Calculations on Gd$_{3}$La$_{5}$O$_{12}$ in P1 with DFT-r2SCAN yield an avg. Bader charge (La) of 2.10 e, an avg. Bader charge (Gd) of 2.12 e and an avg. Bader charge (O) of -1.41 e.

Calculations on C$_{9}$H$_{14}$GdN$_{3}$O$_{10}$ in P$\bar{1}$ with r²SCAN+rVV10 yield a ΔE$_{hull}$ of 104 meV/atom, a cohesion energy of 4.94 eV/atom and a ρ of 2.36 g/cm³.

Calculations on Cu$_{2}$Sc$_{2}$Sn in P4/mbm with DFT-r2SCAN yield an imaginary part of the dielectric constant due to interband transitions at 0.5 eV of 28, an imaginary part of the dielectric constant due to interband transitions at 0.75 eV of 34, an imaginary part of the dielectric constant due to interband transitions at 1 eV of 40, an imaginary part of the dielectric constant due to interband transitions at 1.25 eV of 32, an imaginary part of the dielectric constant due to interband transitions at 1.5 eV of 16 and an imaginary part of the dielectric constant due to interband transitions at 2 eV of 20.

Calculations on La$_{4}$Ni$_{3}$Sb$_{8}$ in P$\bar{4}$m2 with r²SCAN+rVV10 yield an electron occupation of the 5s subshell per antimony atom of 1.6, a centroid of the occupied Sb 5s PDOS (E$_{F}$ = 0) of -9.29 eV, an electron occupation of the 5p subshell per antimony atom of 3.5 and a centroid of the occupied Sb 5p PDOS (E$_{F}$ = 0) of -2.70 eV.

With r²SCAN+rVV10, we obtain for AcBiCdO in P4/nmm a shortest Ac–O distance of 2.52 Å and a shortest Cd–Bi distance of 2.97 Å.

With DFT-r2SCAN, we obtain for Mg$_{2}$Mn$_{12}$P$_{7}$ in P$\bar{6}$ a Fermi-level density of states of 0.31 per eV per atom.

Calculations on RuS in P4/nmm with r²SCAN+rVV10 yield an average interband ε₂ between 800 and 2500 nm of 6.6.

Calculations on K8Sb2Po in Immm with r²SCAN+rVV10 yield an EFG V$_{zz}$ (Sb) of -5.55 ×10²¹ V/m², a Sb-site field-gradient asymmetry parameter of 0.17, an absolute value of the nuclear quadrupole coupling constant of antimony of 72.9 MHz, a highest zero-field quadrupole resonance frequency of the Sb nuclei of 21.7 MHz, an EFG V$_{zz}$ (Po) of 19.3 ×10²¹ V/m² and a Po-site field-gradient asymmetry parameter of 0.20.